formula, space group, system, theory, remark, principal ¹³⁹La hyperfine value (smallest in size) [MHz], principal ¹³⁹La hyperfine value (middle in size) [MHz], principal ¹³⁹La hyperfine value (largest in size) [MHz]
hexagonal La₂O₃, P3̄m1, "(Ge_La–N_O) defect complex, charge +3, spin 1/2, on the O site with 4 La at a mean 2.39 Å, about C1 symmetry, nucleus: La with 7 O at 2.39 to 2.75 Å, 5.37 Å from the atom with the most spin", HSE, the isotropic part lacks core polarization, 4.18, 4.25, 8.92